Computed values

crystal; case; theory; remark; mean length of the stretching bonds [Å]; Cartesian force constant between the bond's two atoms (along the bond) [eV/Å²]; hydrogen-bond length from H to O [Å]
α-cristobalite SiO₂(101) slab bearing 4.9 single silanols (≡Si-OH) per square nanometer of surface; "band of the O-H stretch of hydrogen-bonded OH bonded to Ge (the higher in wavenumber of 2 such; one mode per cell) at the reacting site after the step Ge-O-H* + Hf(NMe2)4 → Ge-O-Hf(NMe2)3* + HNMe2 (earlier: GeCl4 binds at O-H and loses Cl as HCl, then H2O replaces the grafted group's Cl with OH, releasing HCl (three times)), cell area 1.6 nm²"; r2SCAN+rVV10; the product may have lower forms; 0.983; 40.1; 1.76